Computed values

formula  symmetry  system  theory  remark  result
Sc0.892Y0.108N  Fm-3m  random alloy  DFT-r2SCAN  -  atomic volume 11.7 Å³ per atom
CaVO₃  P1̄  -  r2SCAN+U  -  calculated energy gap 0.21 eV
Ca₅Si₂N₆  C2/m  native Si interstitial  r2SCAN with HSE06 band edges  -  luminescence band width at room temperature for capture of a hole by the defect with charge 0 0.53 eV
rock-salt YN  Fm-3m  (110) surface, ending in YN over YN, from the bulk band edges  DFT-HSE06  -  valence band maximum below the vacuum level 3.55 eV
SrAu2InAl  P4/nmm  (100) surface, ending in SrAu2InAl over SrAu2InAl  DFT-r2SCAN  -  γ_surf 0.85 J m⁻²
La₂PS (100) surface  P4/mmm  top layer a half layer of LaS, then LaP  r2SCAN+rVV10  -  outward relaxation of surface La atoms relative to the slab center -0.23 Å; outward relaxation of surface S atoms relative to the slab center -0.08 Å
InCr₂Se₄ (311) surface  Fd3̄m  top layer Cr (out of 3 Cr), then 2 Se and, on the other side, top layer Se, then Se, In, 2 Cr (out of 3 Cr) and In  DFT-r2SCAN  -  average surface energy 0.47 J m⁻²; tensile surface stress averaged over both faces and all in-plane directions 1.2 N/m
LaSbS₂Br₂  P2₁/c  Sb on the La site, reduced coordinates (0.38, 0.62, 0.26), position 4e  r2SCAN+rVV10 with HSE06 band edges  further charges may be stable  ZPL position for hole capture by a center of charge -1 2.15 eV; d_FC (hole capture, initial charge state -1) 0.77 eV; average phonon energy for hole capture in charge state -1 13 meV; lower bound on the HR factor for hole capture at charge -1 61.1; classical activation barrier to radiationless hole capture at a centre of charge -1 0.62 eV; peak photon energy emitted if hole capture by the -1 charge state is radiative 1.38 eV
Nb₃TeI₇  P3m1  Te vacancy  r2SCAN+rVV10 with HSE06 band edges  -  full width at half maximum of the emission band at room temperature for electron capture at charge +1 0.25 eV
Y1.75Ca0.25Ru2O7  Fd-3m  random alloy  DFT-r2SCAN  -  heat of formation -2.41 eV/atom
Mg₂CdO₃  P3̄m1  Mg vacancy  r2SCAN with HSE06 band edges  -  number of unpaired electrons (q = -1) 1; number of unpaired electrons (q = -2) 0.00
Cu₄NiSi₂S₇ (1̄11) surface  P1  top layer Cu, then S and SiS, from the bulk band edges  DFT-HSE06  -  valence band maximum below the vacuum level 6.02 eV